Computed values

| Crystal | Space group | System | Method | E_surf [J/m²] |
|---|---|---|---|---|
| PbCdSSe | R3m | (11-20) surface, 6.1 Å film | PBEsol | 0.38 |